Simulation summary

vdW-DF2 gives PtIrNi2Si4 (Pm) a density of states within about 0.2 eV of the Fermi energy of 0.275 states/eV per atom.